First-principles data

Q: What does HSE06 at r2SCAN's lattice give for the complex formed by an O substitutional on N and the F interstitial in hexagonal GaN (q = 0, point group Cs)?
A: The bond length O-Ga (the shortest at the defect, 72-site cell, one k-point) is 1.850 Å and the bond length F-Ga (the shortest at the defect, 72-site cell, one k-point) is 1.891 Å.